Simulation summary

With rev-vdW-DF2, we obtain for the reaction Mo(Cp)* → Mo* + (Cp)* on Mo(111) (remark: DFT didn't follow the whole path) a r(Mo···C) of the scissile bond in the transition structure of 3.16 angstrom, an imaginary frequency of the transition state (magnitude, rigid slab) of 109 cm^-1, a q_ads(TS), net Bader charge of -0.86 e and a change in forward activation energy on including zero-point energy of -0.12 eV.
With r2SCAN, we obtain for P at the Ru/TiN coincidence phase boundary, (0001) plane of Ru against the N-terminated (111) plane of TiN (one solute atom per 1.01 nm², matched at 16:13 surface cells, rotated by 13.9°, TiN strained by 0.3% and 0.3%) (remark: this method missed its lab check; an idealized interface, with no sites tried inside the TiN) an effect of solute on work of separation, per solute atom, Rice-Wang (positive = cohesion-enhancing, negative = embrittling), Ru-side fracture surface carrying the solute of -1.82 eV and a change in work of separation per unit area (solute on the Ru fracture surface) of -0.29 J m-2.
With transition-state theory on optB88-vdW//r2SCAN+rVV10, we obtain for the reaction butanal → C4H7O* + H* (by C-H scission) on amorphous MoO3 with 4.1 OH per nm² (a model of molybdenum's native oxide) (1.46 nm² cell, gas at 10 Pa) (remark: r2SCAN+rVV10 missed its lab check on sticking probabilities; from a constrained structure, not a true saddle; its electronic state is in doubt; one patch of a glass that a learned potential made; other bonds change too; the product can fall back, so it assumes a further step that takes 1 s; with estimated vibrations) a log10 of the net turnover frequency in s⁻¹ at 150 °C, neglecting competing reactions of -16.3, a log10 of the net turnover frequency in s⁻¹ at 250 °C, neglecting competing reactions of -13.4, a log10 of the net turnover frequency in s⁻¹ at 350 °C, neglecting competing reactions of -11.8 and a log10 of the net turnover frequency in s⁻¹ at 450 °C, neglecting competing reactions of -11.8.
With r2SCAN+rVV10, we obtain for the etch reaction SrF2(s) + 2 H2(g) → SrH2(g) + 2 HF(g) of bulk solid phase of SrF2 (Fm-3m) an overall reaction energy per atom removed of 9.30 eV.
Calculations on a complex of chlorine at the sulfur position and a hydrogen interstitial (Cl(S)–H(i)) in 2H-MoS2 (2H polytype, at the measured lattice, charge 0, Cs symmetry, local vibrational mode: the highest of 5, mainly a stretch of Mo-H) with r2SCAN yield a H→D isotope shift of the defect's harmonic vibrational frequency of -617.6 cm^-1 and a harmonic H/D frequency ratio with the defect's H replaced by D of 1.407.
With r2SCAN+rVV10, we obtain for one CO molecule in densified amorphous SiO2 (at one cell's bottleneck, in a ring of 7 Si and 7 O atoms, centred 2.03 Å from the nearest atom of the undisturbed glass, closest contact C to O 2.41 Å, at the transition state) (remark: the glass is a bond-switching model) a net charge of the molecule from Bader analysis of -0.04 e, a bond length r of the molecule of 1.142 angstrom, a max. glass-atom displacement of 0.63 angstrom and a distortion energy of the glass matrix of 0.88 eV.
Calculations on the reaction O-[C6H11]* + HfCl4 → O-HfCl3* + [C6H11]Cl at a full inhibitor layer of 3-hexyne (bound by hexyne + H* → C6H11*; 2.7 per nm²) on amorphous TiO2 with 4.1 OH per nm² (1.46 nm² cell) with r2SCAN+rVV10 (remark: an unconfirmed saddle; one patch of a glass that a learned potential made) yield a d(C–Cl) of the reacting pair at the TS of 1.76 angstrom, a d(Hf–O) of the reacting pair at the TS of 2.13 angstrom, a d(C–O) of the reacting pair at the TS of 1.84 angstrom and a d(Hf–Cl) of the reacting pair at the TS of 3.70 angstrom.
Calculations on the TS for the abstraction TiF4 + CH3 → TiF3 + CH3F in the gas phase (doublet path) with ωB97X-D3(BJ) yield a bond-breaking Ti···F distance of 1.85 angstrom, a MBO(Ti–F) for the breaking bond of 0.61, a C···F separation in the nascent bond of 1.89 angstrom and a MBO(C···F) for the bond being formed of 0.27.
With PBE0-D3(BJ)//ωB97X-D3(BJ), we obtain for the gas-phase dissociative ionization e⁻ + GaMe(NHMe) → GaMe⁺ + NHMe + 2 e⁻ (remark: not checked against measurements) a thermochemical threshold at 0 K of 9.52 eV.
Calculations on yttrium at the boron position (Y(B)) in zinc-blende BN (neutral, 1e20 defects/cm³) with PBEsol (partly with r2SCAN force constants) + T-matrix and Boltzmann transport (remark: the same calculation in r2SCAN missed its lab check; from a small supercell, whose images affect the defect strongly) yield a decrease in the lattice contribution to the thermal conductivity at 300 K of 68 % and an increase in thermal resistivity at 300 K of 2.4 m K/kW.
With transition-state theory on optB88-vdW//r2SCAN+rVV10, we obtain for the reaction O-H* + Hf(MeCp)2Me(OMe) → O-Hf(MeCp)2(OMe)* + CH4 (Hf(MeCp)2Me(OMe) = methoxo(methyl)bis(methylcyclopentadienyl)hafnium) at a full inhibitor layer of (dimethylamino)trimethylsilane (bound by SiMe3(NMe2) + H* → SiC3H9* + C2H7N; 2.5 per nm²) on non-crystalline HfO2 with 6.7 surface OH groups per square nanometer (1.19 nm² cell, gas at 10 Pa) (remark: not checked against measurements; a spectator ligand has slipped on or left its metal; one patch of a glass that a learned potential made; with estimated vibrations) a common logarithm of the forward reaction rate coefficient (per second, from the adsorbed state) at 250 °C of -13.2.
Calculations on a complex of hafnium at the indium position and interstitial oxygen (Hf(In)–O(i)) in ZnGaInO4 (P2/m) (with its cations ordered, in its lowest form at each charge) with r2SCAN (remark: not checked against measurements) yield a V_rel (q = +1, E_F = VBM) of 10.1 Å³, a ΔV_rel (q = +1, E_F = E_C) of 13.3 Å³, a rate of change of the formation energy with equibiaxial tensile strain in (001), charge +1, Fermi level at the top of the valence band of -3 meV/% and a strain coefficient of the formation energy for uniaxial stress along [100], tension positive, charge state q = +1, E_F = VBM of -45 meV/%.
With rev-vdW-DF2, we obtain for TiZn16 (Cmcm) (remark: not checked against measurements) a formation enthalpy at 298 K including harmonic vibrational contributions of -0.056 eV per atom.
Calculations on the aqueous cleavage of the Si-N bond of Si(OSi(OH)3)(OH)2-NHSiH3 (a cluster model of nitride with silica on it) by F⁻ (3 further explicit waters, etchant at 1 mol/L, associative path) with LC-ωPBE-D3(BJ)/SMD//B3LYP-D4 (remark: this method missed its lab check) yield a product-complex free energy at 25 °C, referenced to the free reactants of -5.7 kJ/mol.
With a collision-limit estimate on ωB97M(2)//PBE0-D3(BJ) with Lindemann falloff, we obtain for the gas-phase reaction SiI(CH3)3 → SiI(CH3)2 + CH3 (remark: not checked against measurements) a log10 of an upper bound on the rate constant in s⁻¹ at 300 °C, in 100 Pa of N2 of -16.3.
With r2SCAN, we obtain for a Zn atom (neighbours O at 1.95, 1.99 and 2.03 Å; H at 1.63 Å; nearest metal Zn at 2.79 Å; 1.63 Å from the defect) at interstitial H (charge -1; as H on metal; nearest metals Zn at 1.6 Å, Zn at 1.7 Å, In at 2.6 Å, In at 2.7 Å and In at 3.5 Å) in a-In–Ga–Zn–O with cation ratio In:Ga:Zn = 3:1:1 (remark: not checked against measurements; a learned potential made the glass; usually not the lowest form at this charge; includes a lasting rearrangement of the glass; without the cell's charged background, about 0.2 eV higher per unit of positive charge; with the core hole its sign may differ) an initial-state Zn 1s core-level shift (CLS) from the mean Zn binding energy in the defect-free film of 0.19 eV and an initial-state zinc 1s core-electron binding energy minus that of the same atom without the defect of 0.34 eV.
With LDA on r2SCAN+rVV10 geometries, we obtain for substitutional As on the N site at the 180° domain wall lying in the (10-10) plane of wurtzite AlN (the zigzag inversion boundary IDB*, charge 0, one defect per 93 Å² of wall, wall moving held flat) (remark: not checked against measurements) a ΔE‡ of the domain-wall step through the defect, easier direction of 3.111 eV, an energy barrier for the DW to step through the point defect, hard direction of motion of 3.174 eV, an overall DW propagation barrier across the defect site (easier direction) of 3.253 eV, an overall energy barrier for the domain wall to pass the defect, harder direction of 3.287 eV and a pristine-wall migration barrier for the same area of wall of 2.976 eV.
Calculations on an O atom (in H2O, which has no bond to the surface; bonded to 2 H; donating an H bond to O) of reacted H2O2 (split into O (on Si) and H2O (with no bond to the surface)) on Si(100)-(2×1), with one H on each dimer atom (coverage 0.85 per nm²) with r2SCAN on r2SCAN+rVV10 geometries (remark: other products may be lower) yield a ground-state QTAIM charge of O of -1.25 e, a Bader charge of O with the core hole (hole charge included) of -0.87 e and a Bader electrons gained by the adsorbate upon core-hole creation (overestimates the charge transfer) of 0.11.
Calculations on a 3-atom Pt cluster on Ir(111) (unreacted with the surface) with r2SCAN+rVV10 (remark: this method missed its lab check) yield an energy of the heaped or upright form less the flat-lying form of 1.60 eV.
Calculations on the helium–calcium neutral-atom pair in isolation (lowest electronic state found, relative to the separate atoms) with scalar-relativistic ωB97M-V (remark: not checked against measurements) yield an interaction potential at an internuclear distance of 3.25 Å of 0.082 eV, an interaction potential at an internuclear distance of 3.5 Å of 0.046 eV and an interaction potential at an internuclear distance of 3.75 Å of 0.024 eV.
With r2SCAN, we obtain for brittle cleavage on a (111) plane containing an interstitial helium layer in Al (Fm-3m) (3.63 He per nm² or 1 per 4 primitive cells of the plane, neutral cell, cut between atomic planes 2.30 Å apart) (remark: the guests by themselves already part the crystal) a cleavage stress σ at an opening of 2.2 Å (unrelaxed) of 1.01 GPa.
Calculations on wurtzite GaN doped with Ti (12.5% of cation sites), charge-compensated by cation vacancies (4.17% of cation sites) (stress-free, one quasi-random Ga40Ti6N48 cell, uniform polarization reversal through the layered hexagonal structure) with r2SCAN (remark: not checked against measurements) yield a ferroelectric switching barrier of 343.9 meV per formula unit, an energy of the polarization-reversed state with respect to the starting state, for a fixed dopant arrangement of 21.6 meV per formula unit and a P_sp (half the switching charge along c) of 131.1 μC/cm2.
With HSE06 on r2SCAN+rVV10 geometries, we obtain for ZnO with 41.7% cation-site Mg doping in the layered-hexagonal (h-BN-type) phase, layers held planar (stress-free, one quasi-random Zn28Mg20O48 cell) (remark: this method missed its lab check) a theoretical energy gap (counting any defect levels) of 3.31 eV.
With r2SCAN on HSE06 geometries, we obtain for a missing hafnium atom (v(Hf)) in zircon-type HfSiO4 (charge +1, spin 1/2, about C1 symmetry, nucleus: O with 1 Si at 1.63 Å and 2 Hf at 2.12 to 2.33 Å, 2.68 Å from the atom with the most spin) (remark: the state is in doubt) a ¹⁷O NQCC of 2.76 MHz and a net spin within the atom's Voronoi cell of 0.053 electrons.